Calculations on La2ScAl3O9 [Cmmm] with r2SCAN meta-GGA yield an orientationally averaged effective hole mass (harmonic average) of 0.858 m0.
Calculations on Hg1 Mg2 Se1 Te2 [I-4m2] with r2SCAN meta-GGA yield a calculated bandgap energy of 1.22 eV.